Calculated properties

Crystal	System	Functional	Result
B-doped wurtzite AlN with B on 4.17% of cation sites	film orientation (0001), -3% biaxial strain, Al46B2N48 simulation cell, one quasi-random structure	r²SCAN+rVV10	mean Bader charge of Al 2.50 e; mean Bader charge of B 2.22 e; mean Bader charge of N -2.49 e
Ga-doped rocksalt Al0.83Sc0.17N with 8.33% of the cation sites substituted	no applied stress, one SQS realization with cell contents Al36Sc8Ga4N48	r²SCAN+rVV10	mean Bader charge of Al 2.53 e; mean Bader charge of Sc 1.90 e; mean Bader charge of Ga 1.76 e; mean Bader charge of N -2.36 e
In-doped wurtzite AlN with In on 16.7% of cation sites	no applied stress, one SQS realization with cell contents Al40In8N48	r²SCAN+rVV10	mean Bader charge of Al 2.50 e; mean Bader charge of In 1.55 e; mean Bader charge of N -2.34 e
calcium and vanadium co-doped AlN, rocksalt phase, at 4.17% and 2.08% of the cation sites, respectively	no applied stress, one SQS realization with cell contents Al45Ca2VN48	r²SCAN+rVV10	mean Bader charge of Al 2.54 e; mean Bader charge of V 2.07 e; mean Bader charge of Ca 1.36 e; mean Bader charge of N -2.48 e